Simulation summary

Calculations on the Sc_Ga–Ca_Ga pair in hexagonal GaN (charge +1, spin 1, about Cs symmetry, nucleus: Ga with 4 N at 1.93 to 1.95 Å, 4.66 Å from the atom with the most spin, mean of 2 alike) with DD-PBE0 on HSE06 geometries (remark: the sign means little, as η is near 1) yield a ⁶⁹Ga quadrupolar coupling constant C_Q of 5.02 MHz. Calculations on the reaction TiF4* → TiF3* + F* on Si-terminated C54-TiSi2(111) precovered with 3.7 N(CH3)2 per nm² (1.36 nm² cell) with RPBE//rev-vdW-DF2 (remark: the saddle has no imaginary mode on a rigid slab; the surface itself rearranges; the layer rearranges into a higher form than its reference, and a lower one may exist) yield an energy barrier for the surface reaction from the adsorbed initial state of 1.47 eV, a TS energy vs. gas-phase reactant of 1.49 eV and a ΔΔE_TS (covered − clean, each vs. gas phase) of 0.82 eV. With DD-PBE0 on HSE06 geometries, we obtain for Al on Si's site next to Al on Si's site in Si2N2O [Cmc21] (charge +1, spin 3/2, about C1 symmetry, nucleus: N with 2 Si at 1.77 to 1.78 Å and 1 Al at 1.89 Å, 2.91 Å from the atom with the most spin) an a_iso(¹⁴N) of 8.39 MHz, a ¹⁴N dipolar HFCC A_dip (A∥ = A_iso + 2A_dip) of 12.5 MHz, a ¹⁴N nuclear quadrupole coupling constant of 4.89 MHz and a net unpaired spin inside the atomic Voronoi polyhedron of 0.799 electrons. With r2SCAN with HSE06 band edges, we obtain for interstitial W in Al7BN8 [Cm] (an ordered alloy, in the growth that favours it most, with chemical potentials relative to the elements of 0 eV for W) (remark: a lower state may be missing; not checked against measurements) a formation energy at the VBM for charge state +2 of 0.67 eV, a formation energy at the VBM for charge state +1 of 2.46 eV, a formation energy at the VBM for charge state 0 of 4.85 eV, a formation energy at the VBM for charge state -1 of 9.35 eV, a formation energy at the VBM for charge state -2 of 14.13 eV and a formation energy at the VBM for charge state -3 of 19.37 eV.